Formula & System & Theory & Remark & Thermodynamic charge-state transition energy (+2/+1) from the valence band top of SnO [eV] \\
\hline
O vacancy near the a-Al$_{2}$O$_{3}$/SnO(001) interface & 6.1 Å into the amorphous Al2O3 from interface 2, at a site bonded to 3 Al & r²SCAN+rVV10 & one site in one model; one charge is only metastable; a lower structure may be missing; the same calculation in HSE06 missed its lab check & 0.94 \\